monoclinic aluminum niobate; PET-OMAD-S (machine-learned potential); compression modulus 179 GPa
SC16 gallium arsenide [Pa-3], under biaxial strain of +2.25% in the (111) plane; r2SCAN (remark: doubtful: differences from other cells or methods may come from unequal k-meshes, smearings or other settings); lowest ω_opt(Γ) (< 0 if imaginary) 70.08 cm-1
As1 Cs2 F5 [I4mm]; HSE06; calculated direct gap Eg,dir 6.086 eV
Fe5W3 [R32]; r2SCAN; average volume per atom 13.1 Å³ per atom
Au1 Cu1 I4 Rb1 Tl1 [C2]; TASK; calculated band-gap energy 3.17 eV
F6 Fe1 Mg1 [R-3], under biaxial strain of +0.8% in the (0001) plane; r2SCAN+rVV10; total magnetic moment per atom 0.50 μ_B/atom
AlGa2N3 [Imm2]; PBEsol; average volume per atom 11.1 Å³ per atom
N4 Nb1 Ti3 [Pmmm], using the HfTi3N4 cell parameters; PBEsol; N(E) within ~0.2 eV of EF 0.414 states/eV per atom
Cd1 Cl1 I1 O2 Pb1 Sr1 [Cm]; HISS+SOC; average volume per atom 24.5 Å³ per atom
gold diantimonide [Pnnm]; r2SCAN; ΔHf -0.04 eV per atom [lab value: AuSb2 (Pa-3): formation enthalpy = -4.65 kcal/mol (298 K)]
Ag1 Br1 I5 Na2 Y1 [P1]; HSE06; ΘD (elastic) 103.4 K
Co3 Fe4 Ni1 [Im-3m]; PBEsol; average volume per atom 11.0 Å³ per atom